compound  space group  case  functional  remark  stored elastic energy under 19% shear deformation [meV per atom]  stored elastic energy under 21% shear deformation [meV per atom]  stored elastic energy under 24.5% shear deformation [meV per atom]
AlN  P6$_3$mc, #186  ordered alloy formed by replacing 1 out of every 8 Al atoms with C, wurtzite structure, neutral Al$_7$CN$_8$ supercell, space group Cm, sheared on (10$\bar{1}$0) along [$\bar{1}$2$\bar{1}$0], all other stress components relaxed  r²SCAN  the cell distorts with no load, and only one orientation of that was followed  102.2  120.3  139.5